According to vdW-DF-cx, MoReSe4 (P-6m2) has a density of states within about 0.2 eV of the Fermi level of 0.548 states/eV per atom.

According to r2SCAN+D3(BJ), BaSi6 (Cmcm) has a density of states within about 0.4 eV of the Fermi level of 0.268 states/eV per atom.

At the GGA-PBE level, MgF2 (Imma) (started as Imma) shows a static dielectric constant of 3.5. Experiment gives MgF2 (phase not stated) a static permittivity of 5.5 (radar frequency).

At the HSE06 hybrid DFT level, a sheet of HfS2Se2Sn (uniaxially strained in-plane by +3%, normal to a shortest lattice vector) (remark: doubtful) shows an ionization potential of 6.24 eV.

According to PBE+D3(BJ), titanium disulfide (P-3m1) has a lattice constant a of 3.361 Å, a lattice constant c of 5.500 Å, a density of 3.457 g/cm³, a mean distance to the nearest neighbour of 2.410 Å, a shortest distance from Ti to its first shell of neighbours of 2.410 Å and a longest distance from Ti to its first shell of neighbours of 2.410 Å. In experiments on it, a = 3.412 Å (CdI2 type) and the density is 3.22 g/cm³ (approximate).

According to r2SCAN meta-GGA, wurtzite zinc sulfide (uniaxial strain ε = -3.6% along [11-20]) has a computed band gap of 2.66 eV. Experiment gives unstrained ZnS (2H, P63mc) a band gap of 3.91 eV (2 K, gap at Gamma).

According to PET-OMAD-S (machine-learned potential), AlN5Sc4 (C2/m) ((010)-plane biaxial strain: -1.5%) has a volume of 10.4 Å³/atom.

According to HSE06@PBE, a sheet of Ga4SSe3 (remark: doubtful) has an ionization potential of 6.39 eV.

According to GGA-PBE, Ag5Cu2In3 (Pm) (under 1.5 GPa) has a longest distance from Cu to its first shell of neighbours of 3.087 Å and a change in volume of -2.218 %.

According to GFN1-xTB (tight binding), SiGe (P3m1) (+1.5% shear strain between [1-100] and [0001]) has a computed smallest direct gap of 0.381 eV.

According to r2SCAN meta-GGA, MgS3Zn2 (Cc) has a formation energy of -1.20 eV/atom.

According to GGA-PBEsol, Ba2O6TiZr (P4mm) (under 6 GPa) has a density of 6.385 g/cm³, a mean distance to the nearest neighbour of 2.118 Å and a shortest distance from Ti to another atom of 1.820 Å.

At the r2SCAN meta-GGA level, AgI2Rb (P-3m1) (under 1 GPa) shows a volume of 36.1 Å³/atom.

At the HSEsol level, Ba3O9SrTa2 (P-3m1) ((11-20)-plane biaxial strain: -1.6%) shows a computed band gap of 4.86 eV.

At the GGA-PBE level, Al3Pt2 (P-3m1) (remark: without LO-TO splitting) shows a highest zone-center phonon of 343 cm-1.

At the GGA-PBEsol level, K2AgAlCl6 (Fm-3m) (remark: doubtful) shows a hole mass (harmonic mean over directions) of 0.993 m_e.